First-principles data

* Cl_O in low-density a-InGaZnO₄ (4.75 g/cm³), where the host O had one 1.80 Å bond to Ga and two bonds to Zn of 1.91 and 2.10 Å: DFT-HSE06 (remark: a learned potential made the glass; not checked against measurements; one site in one model) reaction energy of filling the O vacancy (negative if favourable) (from ½Cl2, charge 0 when empty and +1 when filled, Fermi level at the conduction band minimum) -2.02 eV, reaction energy of filling the O vacancy (negative if favourable) (from ½Cl2, charge +2 when empty and +1 when filled, Fermi level at the conduction band minimum) -4.08 eV